Simulation summary

At the r2SCAN meta-GGA level, Au4BaCd2 in No. 58 shows a mean atomic volume of 23 A^3/atom.
According to r2SCAN+rVV10 with independent particles and HSE06's gap, at long wavelengths, pertechnetyl fluoride (TcO3F) in No. 14 has a zero-frequency birefringence at the independent-particle level of 0.184 and a static refractive index in the independent-particle approximation of 2.01.